Within PET-OMAD-S (machine-learned potential), AgCu5Sn2 (Pm) (+1.5% uniaxial strain along [100], other dimensions held) is found to have a ΔE vs. the undeformed cell of 1.287 meV atom⁻¹ and a uniaxial stress (+ tensile, − compressive) of 1.845 GPa.
orthorhombic BaSrSnTiO6 (Pmmm) (uniaxial [001] strain of +1.5%) was studied in rigid-ion Morse (force field), where its ΔE vs. the undeformed cell equals 2.205 meV atom⁻¹ and its uniaxial stress (+ tensile, − compressive) equals 3.576 GPa.
trigonal Mo4S4Se3Te (P3m1) ((0001)-plane biaxial strain: +2.25%, cell clamped out of plane) was studied in GFN1-xTB (tight binding) (remark: doubtful: it relaxed to a cell whose proportions differ from the given one's by over 8%), where its ΔE vs. the undeformed cell equals 9.419 meV atom⁻¹ and its mean in-plane normal stress in the tension-positive convention equals 3.368 GPa.
Within PET-MAD-S 1.6+D3(BJ) (machine-learned potential), monoclinic ordered WSe0.25S1.75 (Cm) (ε_biax = -2.4% in the (100) plane) is found to have a ΔE vs. the undeformed cell of 20.81 meV atom⁻¹ and a mean in-plane normal stress in the tension-positive convention of -7.707 GPa.